Simulation summary

r2SCAN meta-GGA predicts that the (113) face of Ni₅Si (nickel silicide) in P4/mmm, No. 123 has a surface energy of 2.01 J/m2.
r2SCAN+rVV10 gives the (112̄0) face of Bi₃AsTe₆ in R3m, No. 160 a surface energy of 0.50 J/m2.